DFT results

an optimally tuned hybrid with spin-orbit coupling run on CdIn2SnP4 (space group I-4) finished: calculated electronic band gap = 1.33 eV
HSE06 hybrid DFT run on K4Ga4Sn12Ge7 (space group P-43n) finished: calculated electronic band gap = 1.09 eV
HSE06+D3 run on In2GaSiS3 (space group P-3m1) finished: calculated electronic band gap = 1.40 eV
HSE06 hybrid DFT run on chalcopyrite CuAlSe2 (space group I-42d) finished: calculated electronic band gap = 2.33 eV; vs measured: band gap = 2.71 eV (chalcopyrite)
DD-RSH-CAM run on cubic Sc2O3 (space group Ia-3) finished: calculated electronic band gap = 7.24 eV; vs measured: band gap = 6.0 eV (cubic)
HSE06 hybrid DFT run on Be3AlN3 (space group P63/mmc) finished: calculated electronic band gap = 5.47 eV
HSE06 hybrid DFT run on zinc-blende ZnPo (remark: without spin-orbit coupling) finished: calculated electronic band gap = 0.54 eV
HSE06 hybrid DFT run on LiHfZrIr2CuSn2 (space group R3m) finished: calculated electronic band gap = 1.03 eV